Calculated properties

formula	symmetry	case	method	remark	result
amorphous In-Ga-Zn-O (In:Ga:Zn = 1:1:4)	-	O atom (bonded to 1 Ga and 3 Zn; 2.87 Å from the defect) at an O vacancy (charge 0; the missing O was bonded to 2 Ga and 2 Zn; nearest metals Ga at 1.5 Å, Ga at 1.6 Å, Zn at 2.5 Å, Zn at 2.8 Å and Zn at 3.3 Å)	r²SCAN	not checked against measurements; a learned potential made the glass; includes a lasting rearrangement of the glass; with the core hole its sign may differ	initial-state O 1s binding-energy shift (relative to its element's mean in the defect-free film) -0.03 eV; initial-state O 1s binding-energy shift (relative to the same atom without the defect) -0.25 eV
reaction Si2H6* → SiH3SiH2* + H* on Si-terminated MnP-type RhSi(011) (axes b < a < c) precovered with 4.4 PF3 per nm²	-	surface cell area 1.58 nm²	r2SCAN+rVV10//rev-vdW-DF2	the same calculation in rev-vdW-DF2 missed its lab check on clean surfaces' barriers; the clean surface was searched harder than the layer; it binds differently on the clean surface; the top lies below the separated reactants or products	energy of the transition state less that on the clean surface, both relative to the gas 0.65 eV
Ir(111) with 0.25 ML of O in fcc hollows, (2×2)	-	band of the bend of CH bonded to two C and Ru (mixed with the C-C stretch of CH bonded to two C and Ru; C-C stretch of CH2 bonded to two C; the highest in wavenumber of 6 such; one mode per cell) at the reacting site after the step Ru(EtCp)2 → C14H17Ru* + H* (Ru(EtCp)2 dissociates at a C-H bond of an ethyl's CH3), cell area 1.0 nm²	r2SCAN+rVV10	such values missed their lab check in r2SCAN+rVV10; the product may have lower forms	harmonic wavenumber 1477 cm-1; harmonic wavenumber with D in place of H 1434 cm-1
otherwise H-covered Si(110)	-	band of the Si-H stretch of SiH bonded to Ge and two Si (2 modes per cell) at the reacting site after the step Si2H6(g) → Si2H5* + H* (at two bonded surface atoms (bare Si and bare Ge)), 1.3 nm² cell	GGA-PBEsol	the product may have lower forms	mean length of the stretching bonds 1.509 Å
reactant complex of the gas-phase abstraction Ru(CH2CHCH2)2(cod) + CH3 → Ru(cyclo[CH2CH2CHCHCH2CHCHCH])(CH2CHCH2)2 + CH4	-	doublet; cod: 1,5-cyclooctadiene	ωB97X-D3(BJ)	-	entropy at 298 K and 1 bar relative to the separated reactants -91.4 J/(mol K); total Hirshfeld charge on the first reactant's atoms -0.02 e; net spin population on the first reactant's atoms 0.04
hydroxylated α-Al2O3(0001) (15.3 bridging OH/nm²)	-	band of the Al-O stretch of OH bonded to two Al (one mode per cell) at the reacting site after the step O-H* + RuCp2 → O-Ru(C5H5)* + CpH, cell area 1.4 nm²	rev-vdW-DF2	not checked against measurements; the product may have lower forms; less sure, as it couples to atoms that were held	infrared intensity (per cell, field normal to the surface) 1.7 km/mol
an N vacancy with added H near the interface of SiO2 on GaN(1-100)	-	0.5 Å into the GaN from interface 1	HSE	one site in one model; the defect moves or rebonds away from this site; includes a wider rearrangement of the stack; the passivant doesn't stay bonded at the defect; its depth differs with its charge; not checked against measurements	binding energy (positive if bound) relative to a free H atom (Fermi level at the VBM of GaN) 2.93 eV
O_i near the a-HfO2/a-In3GaZn2O8 interface	-	4.3 Å deep in a-In3GaZn2O8 from interface 2, coordination 2 In + 2 Zn (q = +2), 3 In + 1 Zn (q = -2)	TASK	one site in one model; a metastable level in HSE06; the glass itself may hold the carrier; the defect moves or rebonds away from this site; the same calculation in HSE06 missed its lab check	transition level above valence band of amorphous In3GaZn2O8 (+1/0) 0.45 eV
CO group replacing one S atom in a suspended 1T-SnS2 monolayer	-	-	HSE	such values missed their lab check	transition level above valence band (-1/-2) 2.98 eV; transition level below conduction band (-1/-2) -0.46 eV; transition level relative to the vacuum level (-1/-2) -4.46 eV
hydroxylated (101) face of α-cristobalite SiO2 with 4.9 OH nm⁻² present as single silanols	-	band of the O-H stretch of OH bonded to Hf (the 2nd highest in wavenumber of 3 such; one mode per cell) at the reacting site before the step Hf-O-H* + ZnEt2 → Hf-O-ZnEt* + C2H6 (earlier: HfCl4 binds at O-H and loses Cl as HCl, then H2O replaces the grafted group's Cl with OH, releasing HCl (three times)), cell area 1.6 nm²	rev-vdW-DF2	such values missed their lab check in r2SCAN+rVV10	harmonic wavenumber 3728 cm-1
(0001) face of beta-Si3N4 carrying 6.0 NH2 and 6.0 NH groups per square nanometer	-	etch step (*N)2(*NH)HfF + HF(g) → (*N)2HfF2···*NH2 (HF adding across the Hf-N back bond (to *NH); Hf in place of the reacting Si atom; the site also has a dative bond to *NH), 1.50 nm² surface cell	r2SCAN+rVV10	this method missed its lab check on barriers	activation barrier (from the adsorbed state) 0.66 eV; transition-state energy (relative to the separated reactants) -0.16 eV; reverse barrier 1.58 eV; overall barrier (largest rise from any state to a later one) 0.66 eV
amorphous In-Ga oxide (In:Ga = 1:1)	-	O atom (neighbours Ga at 1.77 Å (which has 4 O), Ga at 1.79 Å (4 O)), defect-free, quenched sample 8, 1 eV broadening, energy scale calibrated to ZnO's measured peak	LAK with a full core hole on r2SCAN geometries	such values missed their lab check; a learned potential made the glass	onset of the O K-edge absorption (where the cross-section reaches 0.25 Mb) 531.73 eV; centroid of the O K-edge absorption (over 528 to 548 eV) 538.51 eV; peak energy of the O K-edge absorption (1st of 2 peaks) 536.0 eV; peak energy of the O K-edge absorption (2nd of 2 peaks) 539.5 eV
TiAl3	I4/mmm	S trapped at a vacancy of Ti	r²SCAN	not checked against measurements	log10 of the vacancies per host atom needed to trap half of the S (100 °C) -36.7; log10 of the vacancies per host atom needed to trap half of the S (400 °C) -21.0; log10 of the vacancies per host atom needed to trap half of the S (800 °C) -13.7
thermal ALD of TiN on N/Ti-terminated TiN(100) from TiCpCl3, then NH3, then H2	-	doses: 10 Pa for 2 s then 100 Pa for 10 s then 100 Pa for 10 s, with 5 s purges	a mean-field microkinetic model on optB88-vdW//rev-vdW-DF2 (worse than guessing on published processes)	this model missed its lab check; the model lacks some of a nitride's states, so a lack of growth may be false; the model has no sink for the precursor's carbon, so any that stays limits growth; no growth of TiN, with solid C favoured; that may be false, as this functional puts deposition too far uphill	net N growth per cycle (400 °C) 0.086 atoms/nm²; net Ti growth per cycle (400 °C) 0.086 atoms/nm²
4H-SiC	P63mc	Ta on Si's site, 4H polytype, charge 0, spin 1/2, on the quasi-cubic site of Si, about C1 symmetry, nucleus: Ta with 5 C at 2.02 to 2.92 Å, part of the defect and with the most spin	DD-PBE0 on HSE06 geometries	not fully relaxed	net spin on the atom (in its Voronoi cell) 0.568 electrons
Si-Si bond-cleavage reaction of Si(NH2)3-SiH3 with OH⁻ in aqueous medium (Si-rich silicon nitride cluster model)	-	associative pathway, 3 additional explicit waters, etchant concentration 1 mol/L	ωB97M-V/C-PCM//B3LYP-D4	this method missed its lab check	Gibbs energy of the reactant complex relative to the separated reactants (25 °C) 37.8 kJ/mol; Gibbs energy of the first transition state relative to the separated reactants (Si-O forms, 25 °C) 58.4 kJ/mol; Gibbs energy of the first intermediate relative to the separated reactants (adduct, 25 °C) 22.4 kJ/mol; Gibbs energy of the second transition state relative to the separated reactants (Si-Si breaks, 25 °C) 30.1 kJ/mol; Gibbs energy of the second intermediate relative to the separated reactants (with the bond broken and a new group on the center, 25 °C) -19.9 kJ/mol; Gibbs energy of the third transition state relative to the separated reactants (H transfer, 25 °C) -7.7 kJ/mol
N5Ta4	I4/m	diffusion of interstitial osmium	optB86b-vdW on r2SCAN geometries	not checked against measurements	migration barrier (along [001]) 4.13 eV; upper bound on the migration barrier (in all three dimensions) 4.45 eV; solution energy at the highest saddle (against bulk Os) 8.67 eV
H/Ge(111) at a coverage of one H on every top-layer Ge atom	-	etch step (*Ge)GeH(OH)2 + H2O(g) → *GeH + GeH(OH)3(g) (H2O breaking the last Ge-Ge back bond), 1.25 nm² surface cell	rev-vdW-DF2//r2SCAN+rVV10	r2SCAN+rVV10 missed its lab check on barriers	activation barrier (from the adsorbed state) 1.54 eV; transition-state energy (relative to the separated reactants) 1.12 eV; reverse barrier (from the adsorbed products) 0.98 eV
O vacancy with added 2 H near the interface of La-doped HfO2/SiO2 on Si(001)	-	d = 0.2 Å into a-HfO2 from the first SiO2/HfO2 interface (interface 2)	HSE	one site in one model	net spin moment (charge state 0) 0.00 μB
reaction Ru(cymene)(chd)* → Ru(cymene)* + chd* on Ru(10-15)	-	chd: 1,3-cyclohexadiene, cymene: p-cymene	rev-vdW-DF2	this method missed its lab check; an adsorbate's ring lies on the surface, and has nearly left its metal	activation barrier from the adsorbed reactant 0.48 eV
V_O + 2H defect close to the orthorhombic Hf0.5Zr0.5O2(100)/amorphous Al2O3 interface	-	0.0 Å deep in a-Al2O3, measured from interface 1	HISS	one site in one model; a lower structure may be missing; the passivant doesn't stay bonded at the defect; a nearby site is lower; a lower state of another sort isn't counted; its depth differs with its charge; not checked against measurements	passivation reaction energy (negative if exothermic) exchanging atoms with H2 molecules (Fermi level at mid-gap of orthorhombic Hf0.5Zr0.5O2) -0.98 eV
loss of one O atom from adsorbed HCOOH to the Mo(321) surface, leaving CHOH* and O*, at a (CH3)3CN precoverage of 3.0 per nm²	-	surface cell area 1.67 nm²	r2SCAN+rVV10//rev-vdW-DF2	the same calculation in rev-vdW-DF2 missed its lab check on clean surfaces' barriers; the layer has a lower arrangement that the search missed; counts from the reactant's rearranged layer; the search may have missed a lower arrangement of the layer; any barrier to entering the layer is left out	energy of the transition state relative to the gas-phase reactant -1.36 eV
ordered Hf0.5Zr0.5O2	Pc	carbon at the oxygen position next to hydrogen at an interstitial site (C_O–H_i), O site, 1 Hf + 2 Zr neighbours at a mean 2.11 Å, net moment 0 μB at charge +1 and 1 μB at charge 0	HSE	a lower electronic state was found; one charge is never the lowest (negative U); the carrier changes its orbital on the way; one vibration describes it poorly; from an extrapolated curve; such barriers missed their lab check, and real ones can be far lower	classical capture barrier from the configuration-coordinate curves (electron capture at charge +1) 0.13 eV; Marcus capture barrier (electron capture at charge +1) 0.03 eV
amorphous In-Ga-Zn-O (In:Ga:Zn = 3:2:1)	-	In atom (bonded to 5 O; to 6 O without the defect; 3.64 Å from the defect) at interstitial H (charge +1; as a hydroxyl; nearest metals Ga at 2.5 Å, In at 2.7 Å, Zn at 2.8 Å, Ga at 3.1 Å and In at 3.1 Å)	r²SCAN	such values missed their lab check, which had only other elements; a learned potential made the glass; includes a lasting rearrangement of the glass	quadrupole coupling C_Q of ¹¹⁵In -333 MHz; field-gradient asymmetry η 0.33
F-covered bixbyite In2O3(111) with 3.4 F atoms per nm²	-	reaction In(OCH3)* + F* + Si(CH3)3(OCH3)(g) → In(OCH3)2* + SiF(CH3)3(g) at a top In atom (originally bonded to 3 O and 3 F), 1.78 nm² surface cell	RPBE//r2SCAN+rVV10	not checked against measurements	reaction energy of the ligand's uptake -0.22 eV
a 6-layer stack of MoS2 in AbA BcB CaC AbA CaC AbA stacking	-	sites lettered from the bottom, anions in capitals	optB86b-vdW	not checked against measurements	valence band maximum relative to the vacuum above -5.527 eV; conduction band minimum relative to the vacuum above -4.603 eV
gaseous Pt(MeCp)	-	name: (methylcyclopentadienyl)platinum	CCSD(T)//ωB97X-D3(BJ)	not checked against measurements; includes a large, rough spin-orbit shift	anion vertical detachment energy (the anion is rearranged) 1.98 eV
gas-phase oxidative addition of HF to Ru(dmbd)(CO)2 to give RuH(dmbd)F(CO)2	-	dmbd: 2,3-dimethylbutadiene	ωB97X-D3(BJ)	-	F-H distance (broken bond, in the product) 2.48 Å; F-H Mayer bond order (broken bond, in the product) 0.00; Ru-F distance (new bond in the product) 2.05 Å; Ru-F Mayer bond order (new bond in the product) 0.53; Ru-H distance (new bond in the product) 1.57 Å; Ru-H Mayer bond order (new bond in the product) 0.89
orthorhombic Hf0.5Zr0.5O2 film between (001)-oriented tungsten electrodes	-	W atom (bonded to 1 H at 1.85 Å and 10 W at 2.70 to 3.24 Å; bonded to the added H; 3.1 Å into the electrode from the electrode's outer plane that the polarization points towards) at interstitial H (3.0 Å into the electrode from the electrode's outer plane that the polarization points towards) in a stack	PBEsol ΔSCF on r2SCAN geometries	atoms' shifts narrowly missed their lab check; one small model of the interface	core-level W 4f binding-energy shift (relative to the same atom without the defect) 0.05 eV; initial-state part of the W 4f shift (relative to the same atom without the defect) 0.07 eV; final-state (screening) part of the W 4f shift (relative to the same atom without the defect) -0.02 eV
Si vacancy near the Si2N2O/Si(001) interface	-	9.0 Å from interface 2 into the Si, bonded to 4 Si atoms	HISS	one site in one model; a nearby site is lower; a lower state of another sort isn't counted; a broken-symmetry spin state; the same calculation in HSE06 missed its lab check	effective correlation energy U (charge +1) 0.18 eV
otherwise unpassivated GaAs(110) surface	-	reaction SH* → S* + H* (decomposition of an adsorbed fragment; the group's H moves to a surface As atom that is bonded to its site) at two bonded surface atoms (Ga-SH and As-H), 1.35 nm² surface cell	r2SCAN+rVV10	-	H-As distance at the transition state (a bond that the reaction forms) 1.61 Å; S-H distance at the transition state (a bond that the reaction breaks) 2.19 Å; lower bound on the transition state's imaginary frequency 768 cm-1
gas-phase abstraction Ru(CH2CHCH2)2(cod) + CH3 → Ru(cyclo[CH2CH2CHCHCH2CHCHCH])(CH2CHCH2)2 + CH4	-	cod: 1,5-cyclooctadiene	PBE0-D3(BJ)//ωB97X-D3(BJ)	the same calculation in ωB97M-V missed its lab check on transition metals' reaction enthalpies	reaction enthalpy at 298 K -35.6 kJ/mol